Calculated properties

Q: What does r2SCAN+rVV10 give for an I atom (in I3Si; bonded to Si; one of 3 alike) of reacted SiI4 (split into I3Si (on O) and I (with no bond to the surface)) on amorphous Al2O3 with 7.2 OH groups/nm² (coverage 0.90 per nm²) (remark: one small patch, and a learned potential made the glass; the surface is metastable, as it has a lower form; other products may be lower)?
A: The iodine–silicon bond length is 2.41 angstrom and the height above the topmost non-hydrogen atom of the adsorbate-free surface is 0.5 angstrom.

Task: estimate the r2SCAN+rVV10 result for an I atom (in H2ISi; bonded to Si, and to Ge of the surface) of reacted SiH2I2 (split into H2ISi (on Ge) and I (on Ge)) on clean (100) surface of germanium with p(2×2) ordering of buckled dimers (coverage 0.78 per nm²) (remark: other products may be lower).
Answer: iodine–silicon bond length 2.55 angstrom, length of the I-Ge bond to the substrate 2.91 angstrom and height above the topmost non-hydrogen atom of the adsorbate-free surface 1.9 angstrom